DFT results

monoclinic LiAgFe2S4 (Pc, no. 7)
functional: DFT (r2SCAN)
formation energy: -0.70 eV per atom

Al2B (P-1)
functional: DFT (r2SCAN)
net magnetic moment μ: 0.00 μB/atom

orthorhombic RbAgFeF6 (Imm2, no. 44)
functional: r2SCAN+U
K0: 61 GPa

orthorhombic YBiCoS5 (Pmn21, no. 31)
functional: r2SCAN+rVV10
mean atomic volume: 19.5 A^3/atom

tetragonal La2MnRuP2O2 (P-4m2, no. 115), double counting: fixed, bands: r2scan, kelvin: 600
functional: r2SCAN+DMFT at 600 K with a fixed double counting
proportion of states on the magnetic ions at the poorer edge of the DMFT band gap, defined as 0 if the gap is absent or set by a broad band: 0.00 %

(0001)-oriented hexagonal FeCo3 surface (P-6m2, no. 187), another cut
functional: DFT (r2SCAN)
specific surface energy: 2.32 J/m2

BaB6O (P4/mmm)
functional: DFT (r2SCAN)
density ρ: 3.95 g/cm3
atomization energy per atom: 6.09 eV per atom
N(EF): 0.04 per eV per atom

trigonal BaBiSbSe2 (P3m1, no. 156)
functional: DFT (r2SCAN)
net magnetic moment μ: 0.00 μB/atom

MgCdGe2As2P2 (C2)
functional: r2SCAN+rVV10
density ρ: 4.40 g/cm3
energy relative to competing phases: 14 meV/atom
atomization energy per atom: 3.31 eV per atom

(01-12)-oriented trigonal Cs3Sb2Br9 surface
functional: DFT (r2SCAN)
specific surface energy: 0.11 J/m2

tetragonal Hf9Zr5Ge2O32 (P-42m, no. 111)
functional: G0W0 with the Bethe-Salpeter equation (from r2SCAN)
calculated optical band gap (G0W0-BSE): 5.54 eV
calculated excitonic binding energy entering the optical bandgap: 0.88 eV

rhombohedral TiIrF5 (R-3, no. 148)
functional: r2SCAN+U
remark: the magnetic order is undecided
net magnetic moment μ: 0.10 μB/atom

trigonal ZnGa2S4 (P-3m1, no. 164)
functional: DFT (r2SCAN)
mean atomic volume: 19.6 A^3/atom

orthorhombic LiSr4CuNi2N4 (Cmmm, no. 65)
functional: DFT (r2SCAN)
formation energy: -0.59 eV per atom

cubic NiCu7 (Fm-3m, no. 225)
functional: DFT (r2SCAN)
formation energy: 0.01 eV per atom

monoclinic CaGeTe2 (Pm, no. 6)
functional: r2SCAN+rVV10
mean atomic volume: 30.5 A^3/atom